DFT results

ZnO/MgZnO (31.25% Mg) heterojunction on ZnO(0001) by HSE06+SOC (remark: this method failed a lab check: barrier for holes) → hole barrier from the first layer into the second 0.281 eV
Al0.9375Ga0.0625N/GaN on AlN(0001) by HSE06+SOC (remark: this method failed a lab check: barrier for holes) → hole barrier from the first layer into the second -0.862 eV
In0.0625Al0.875Ga0.0625N/AlGaN (31.25% Al) heterojunction on AlN(0001) by HSE06+SOC (remark: this method failed a lab check: barrier for holes) → hole barrier from the first layer into the second -0.368 eV
AlGaAs (6.25% Al)/Ge heterojunction on AlAs(110) by HSE06+SOC → hole barrier from the first layer into the second -0.628 eV, computed first layer's gap 1.34 eV, computed second layer's gap 0.670 eV
AlAsP (25% P)/Ge heterojunction on AlAs0.75P0.25(110) by HSE06+SOC → hole barrier from the first layer into the second -1.40 eV, computed first layer's gap 2.00 eV, computed second layer's gap 0.668 eV
β-Al1.25In0.5Ga0.25O3/β-(In0.125Ga0.875)2O3 heterojunction on β-Ga2O3(−201) by a dielectric-dependent hybrid+SOC (remark: this method failed a lab check: barrier for holes) → hole barrier from the first layer into the second -0.0475 eV
CdS0.625Se0.375/Al0.125Ga0.875Sb on InAs(110) by HSE06+SOC → hole barrier from the first layer into the second -1.72 eV, computed first layer's gap 1.60 eV, computed second layer's gap 0.741 eV
Al0.4375Ga0.5625N/In0.1875Al0.3125Ga0.5N on GaN(0001) by HSE06+SOC (remark: this method failed a lab check: barrier for holes) → hole barrier from the first layer into the second -0.279 eV
β-Al1.5In0.25Ga0.25O3/β-AlIn0.5Ga0.5O3 on β-Al0.75Ga1.25O3(010) by a dielectric-dependent hybrid+SOC (remark: this method failed a lab check: barrier for holes) → hole barrier from the first layer into the second -0.111 eV
β-Ga2O3/β-AlIn0.25Ga0.75O3 heterojunction on β-AlIn0.25Ga0.75O3(001) by a dielectric-dependent hybrid+SOC (remark: this method failed a lab check: barrier for holes) → hole barrier from the first layer into the second 0.135 eV
β-Al0.75In0.5Ga0.75O3/β-Al1.25In0.25Ga0.5O3 heterojunction on β-Al0.75In0.5Ga0.75O3(010) by a dielectric-dependent hybrid+SOC (remark: this method failed a lab check: barrier for holes) → hole barrier from the first layer into the second 0.126 eV
PbTiO3/K0.5Ag0.5Ta0.75Sb0.25O3 heterojunction on PrScO3(001) by a dielectric-dependent hybrid+SOC → hole barrier from the first layer into the second 1.15 eV, computed first layer's gap 2.30 eV, computed second layer's gap 3.81 eV